First-principles data

formula; space group; system; theory; remark; result
gas-phase reaction Mg(nPr)2 → Mg(nPr) + nPr; -; -; a collision-limit estimate on r²SCAN-D4//PBE0-D3(BJ); not checked against measurements; "log10 of an upper bound on the high-pressure rate constant in s⁻¹ (200 °C) -3.2; log10 of an upper bound on the high-pressure rate constant in s⁻¹ (300 °C) 0.9; log10 of an upper bound on the high-pressure rate constant in s⁻¹ (400 °C) 3.7"
CH(ads) → C(ads) + H(ads) over Si-terminated NiSi2 (111); -; -; rev-vdW-DF2; this method missed its lab check; activation barrier from the adsorbed reactant 1.71 eV
N at the Σ7 (21-30)[0001] symmetric tilt grain boundary in hcp Ru; -; interstitial, 3.28 solute atoms per nm²; r2SCAN meta-GGA; -; "shortest N-Ru distance 1.91 Å; Bader charge of the N solute -1.07 e; expansion normal to the boundary, relative to the clean one 0.10 Å"
a-In–Ga–Zn–O with cation ratio In:Ga:Zn = 1:1:4; -; "O atom (bonded to 1 In and 3 Zn; 3.06 Å from the defect) at an O vacancy holding one H (charge +1; as H on metal; the missing O was bonded to 4 Zn; nearest metals Zn at 2.0 Å, Zn at 2.0 Å, Zn at 2.0 Å, Zn at 3.0 Å and Zn at 3.4 Å)"; LAK on r²SCAN geometries; "such values missed their lab check; a learned potential made the glass"; quadrupole coupling C_Q of ¹⁷O 4.36 MHz
α-AlF3(01-12) at its fivefold-coordinated site; -; reaction Al* + F* + HCOOH(g) → Al(HCOO)* + HF(g) at a top Al atom (originally bonded to 5 F), A = 1.92 nm² per surface cell; HSE06-D3(BJ)//r²SCAN+rVV10; not checked against measurements; reaction energy of the ligand's uptake -1.06 eV
GaN(0001), with three F for every four top Ga atoms; -; reaction GaCl2* + F* + SiCl4(g) → GaCl3* + SiFCl3(g) at a top Ga atom (originally bonded to 3 N and 3 F), 1.40 nm² cell; r²SCAN+rVV10; "not checked against measurements; a state may be metastable; the polar slab has an unscreened field"; reaction energy of the ligand's uptake -0.86 eV
hydrogen outdiffusion at the iridium (111) surface; -; the most weakly bound atom of an adsorbed layer of 15.5 H atoms/nm² (9 per cell), with the others left on the surface, from its most stable site up to 2.15 Å deep to that on the surface, no tunneling; BEEF-vdW + harmonic transition-state theory on rescaled rev-vdW-DF2 geometries and vibrations; "not checked against measurements; a lower route may have been missed; rough, as the saddle is mainly a motion of other atoms; almost no barrier, so only a formal rate"; "log10 of the rate constant in s⁻¹ (200 °C) 13.0; log10 of the rate constant in s⁻¹ (300 °C) 13.1; log10 of the rate constant in s⁻¹ (400 °C) 13.1"
diamond cubic Si; Fd-3m; Ge on Si's site next to interstitial Cr, charge +1, spin 5/2, about C2v symmetry, nucleus: Si with 4 Si at 2.33 to 2.42 Å and 1 Cr at 2.47 Å, 2.47 Å from the atom with the most spin, mean of 2 alike; DD-PBE0 on HSE06 geometries; -; net spin on the atom (in its Voronoi cell) 0.111 electrons